Simulation summary

LAK on r²SCAN geometries predicts that an O atom (bonded to 1 Ga and 2 Zn; 2.99 Å from the defect) at an O vacancy holding one H (charge +1; as H on metal; the missing O was bonded to 1 Ga and 2 Zn; nearest metals Ga at 1.8 Å, Zn at 2.0 Å, Zn at 2.5 Å, Zn at 3.5 Å and Zn at 3.7 Å) in amorphous In-Ga-Zn oxide (In:Ga:Zn = 1:1:2) (remark: such values missed their lab check; a learned potential made the glass) has a quadrupole coupling C_Q of ¹⁷O of 4.57 MHz.
r²SCAN ΔSCF on r²SCAN+rVV10 geometries predicts that a C atom (in C4H10AlO; bonded to 3 H and C; one of 2 alike) of reacted AlMe2(OiPr) (split into C4H10AlO (on Mo and O) and CH3 (on Mo)) on Mo(110), with half a layer of O in threefold hollows (2×1) (coverage 0.89 per nm²) (remark: its lab check passed, but had no case like this; other products may be lower; the hole is probably overscreened in this small cell) has a core-level C 1s binding energy (from the Fermi level, calibrated to one measured line) of 285.13 eV.